DFT results

formula & space group & system & theory & remark & result \\
\hline
La4Ru4Si3Ge & I4mm & at 1.5 GPa & PET-MAD-S 1.6 (machine-learned potential) & - & lowest zone-centre optic mode frequency (negative when imaginary) 77.02 cm⁻¹ \\
Sr$_{3}$SbBr$_{3}$ & Pm-3m & - & r2SCAN & - & lowest zone-centre optic mode frequency (negative when imaginary) 39.72 cm⁻¹ \\
Ba2La2Ag2SeS5 & Cm & on the lattice of Sr2La2Ag2SeS5 & PBEsol & - & lowest zone-centre optic mode frequency (negative when imaginary) 35.78 cm⁻¹ \\
ScAl5N6 & P3m1 & - & r2SCAN & - & lowest zone-centre optic mode frequency (negative when imaginary) 87.76 cm⁻¹; average lattice thermal conductivity at 300 K 107.0 W/mK; 300 K lattice thermal conductivity (LTC) transverse to the c axis 141.3 W/mK; isotopically pure lattice thermal conductivity κ$_{pure}$ at 300 K, averaged over x, y and z 107.1 W/mK \\
AgPbBi & C2/m & - & MACE-MPA-0 (machine-learned potential) & doubtful: the cells may differ in a second way, such as a distortion that only some of them made, so their differences needn't come from the stated change & lowest zone-centre optic mode frequency (negative when imaginary) 25.12 cm⁻¹ \\
VTe2 & P-3m1 & - & rVV10 & - & lowest zone-centre optic mode frequency (negative when imaginary) 97.77 cm⁻¹ \\
AlCoCuNi & Pmmm & - & PBEsol & - & lowest zone-centre optic mode frequency (negative when imaginary) 142.6 cm⁻¹ \\
KLiZnO$_{2}$ & P3m1 & - & PET-OMAD-S (machine-learned potential) & - & lowest zone-centre optic mode frequency (negative when imaginary) 114.7 cm⁻¹; average lattice thermal conductivity at 300 K 6.522 W/mK; 300 K lattice thermal conductivity (LTC) transverse to the c axis 7.649 W/mK; c-axis lattice thermal conductivity at 300 K 4.270 W/mK; isotopically pure lattice thermal conductivity κ$_{pure}$ at 300 K, averaged over x, y and z 6.636 W/mK \\
Y$_{2}$In$_{2}$Se$_{5}$S & Cm & - & rVV10 & - & lowest zone-centre optic mode frequency (negative when imaginary) 29.64 cm⁻¹ \\
Sc$_{3}$Sb$_{2}$S & Immm & using the Sc$_{3}$As$_{2}$S cell parameters & PBEsol & - & lowest zone-centre optic mode frequency (negative when imaginary) 45.39 cm⁻¹ \\
TaNbMoP3 & Cm & - & PBEsol & - & lowest zone-centre optic mode frequency (negative when imaginary) 141.5 cm⁻¹; EPC constant λ 0.247; electronic mean free path ℓ at 300 K 9.455 nm \\
ScZrRuFe & F-43m & - & HSE06 & - & lowest zone-centre optic mode frequency (negative when imaginary) 200.9 cm⁻¹ \\
BaAuGa$_{2}$Al & I-4m2 & - & HSE06 & - & lowest zone-centre optic mode frequency (negative when imaginary) 40.52 cm⁻¹ \\
MoPAs & C2/m & - & PBEsol & - & lowest zone-centre optic mode frequency (negative when imaginary) 150.0 cm⁻¹ \\
CsLi$_{2}$Sb & R-3m & - & PBEsol & - & lowest zone-centre optic mode frequency (negative when imaginary) 33.43 cm⁻¹; average lattice thermal conductivity at 300 K 1.139 W/mK; 300 K lattice thermal conductivity (LTC) transverse to the c axis 1.493 W/mK; c-axis lattice thermal conductivity at 300 K 0.431 W/mK; isotopically pure lattice thermal conductivity κ$_{pure}$ at 300 K, averaged over x, y and z 1.172 W/mK \\
HfCuSn & P4/nmm & - & HSE06 & - & lowest zone-centre optic mode frequency (negative when imaginary) 55.04 cm⁻¹ \\